LaYCo2(010) surface (Amm2), 10.0 Å thick layer; OFR2; calculated bandgap 0.00 eV
Cs2AuCuTeSe (P1); HSE06; calculated bandgap 2.43 eV
Rh2AgSn4 (R-3m), (10-11) surface, 10.9 Å film; r²SCAN; calculated bandgap 0.00 eV
Mn2Hf3S8 (C2/m); HSE06; calculated bandgap 1.51 eV
ScAgGe(10-10) surface (P-62m), 19.7 Å thick layer; LDA; calculated bandgap 0.00 eV
Ti3In2 (R-3m); PBEsol+DMFT; calculated bandgap 0.00 eV
MgCu2SiS2Te2 (Fmm2); HSE06; calculated bandgap 1.48 eV
TiIr4Al5 (P4/mmm), (110) surface, 6.2 Å film; HSE06; calculated bandgap 0.00 eV